Computed values

We ran LDA on Ba<sub>2</sub>Cd<sub>3</sub>AuGe<sub>4</sub> (C222) and found that its mean atomic volume is 22.7 A^3/atom.

We ran MACE-MPA-0 (machine-learned potential) on MgSn<sub>2</sub>Bi<sub>2</sub> (Cmc2<sub>1</sub>) (at the lattice parameters of MgSn<sub>2</sub>Sb<sub>2</sub>) (remark: without LO-TO splitting) and found that its highest Γ-point phonon frequency is 160 1/cm.

When NbCo5 (P-62m) is calculated with r²SCAN (remark: doubtful), the formation energy is 0.07 eV atom⁻¹.

We ran r²SCAN on LiKMoSe<sub>4</sub> (I-4) and found that its mean atomic volume is 37.7 A^3/atom.

We ran PET-MAD-S 1.6 (machine-learned potential) on V<sub>2</sub>ZrTiN<sub>4</sub> (Cmmm) (remark: not the ground state) and found that its formation energy is -1.51 eV atom⁻¹.

We ran r²SCAN+D3(BJ) on YHOSe (P2<sub>1</sub>/m) and found that its formation energy is -2.22 eV atom⁻¹.

We ran PET-OMAD-S+D3(BJ) (machine-learned potential) on AuIrS<sub>2</sub> (R-3m) and found that its single-crystal elastic constant C44 is 40.65 GPa, its Hill-averaged Poisson ratio is 0.321, its polycrystalline longitudinal sound velocity is 4.296 km s⁻¹, its transverse sound velocity v<sub>t</sub> of the polycrystalline aggregate is 2.205 km s⁻¹ and its θ<sub>D</sub> from the mean sound velocity is 279.3 K.

When Rb<sub>2</sub>TiCl<sub>6</sub> (rubidium hexachlorotitanate) (P-3m1) is calculated with r²SCAN, the ε(0) is 8.5.

We ran HSE06+BSE on Al<sub>2</sub>HfO<sub>5</sub> (C2/c) and found that its E<sub>b</sub>^exc of the direct-exciton ground state is 0.819 eV and its BSE refractive index at 589 nm is 1.974.

We ran v2-sregTM on HfPtS<sub>3</sub>Te (P3m1) and found that its calculated VBM–CBM gap is 0.33 eV.

We ran HSE on Ge2BiGaSe5 (Cm) and found that its formation energy is -0.30 eV atom⁻¹.

We ran r²SCAN on Al<sub>2</sub>B<sub>6</sub>N<sub>5</sub>P<sub>3</sub> (P3m1) (-1.5% isotropic strain within the (0001) plane) and found that its minimum optical phonon frequency ω<sub>min</sub> at the Γ point (imaginary modes negative) is 96.18 1/cm.